DFT results

At the HSE06 on r2SCAN geometries level, an O atom (bonded to 1 In and 2 Ga; 3.31 Å from the defect) at interstitial H (charge +1; as a hydroxyl; nearest metals Ga at 2.6 Å, In at 2.8 Å, Ga at 2.9 Å, Zn at 3.0 Å and Zn at 3.4 Å) in amorphous InGaZnO4 with a low mass density of 4.75 g cm⁻³ (remark: such values missed their lab check; a learned potential made the glass) shows a quadrupole coupling C_Q of ¹⁷O of 4.27 MHz.